germanium diffusion along the Σ5 (210)[001] symmetric tilt grain boundary in fcc copper was studied in RPBE (remark: the same calculation in r2SCAN missed its lab check), where its substitutional germanium energy relative to the most stable germanium state there equals 0.00 eV, its energy of substitutional Ge paired with an Cu-site vacancy, relative to the lowest-energy Ge state there equals 0.35 eV and its ΔE of the Ge interstitial or interstitialcy vs. the most stable Ge configuration there equals 0.25 eV.